Calculated properties

thermal ALD of Ir on Ir(100) from Ir(MeCp)(chd), then H2O, doses: 10 Pa for 2 s then 100 Pa for 10 s, with 5 s purges, chd: 1,3-cyclohexadiene / a mean-field microkinetic model on RPBE//rev-vdW-DF2 (worse than guessing on published processes) (remark: this model missed its lab check; the precursor already loosens a ligand as it lands; the model has no sink for the precursor's carbon, so any that stays limits growth) / ALD window lower temperature limit, 50–400 °C scan 250 °C